Formula; Symmetry; Method; L* value; a* (CIELAB colour); CIELAB yellow-blue coordinate b*; C*ab
Bi2CLa2Sc2; I4/mmm; r²SCAN+rVV10; 67; -2; -3; 4
AlMn2Ti; P4/mmm; DFT (r2SCAN); 75; 1; -4; 4
Au3Sn2Sr; C2/m; DFT (r2SCAN); 82; 1; 0.00; 1
NiZn2Zr; Cmcm; DFT (r2SCAN); 80; -1; 0.00; 1
Ca2Ga3Ni; P6_3/mmc; DFT (r2SCAN); 78; 4; 0.00; 4
Ca2Ga6Mg; P-3m1; DFT (r2SCAN); 84; -1; -1; 2
magnesium silver antimonide; Pnma; DFT (r2SCAN); 78; -1; -2; 2
Au3Ba2BiIn4; P-4m2; DFT (r2SCAN); 80; 1; 2; 2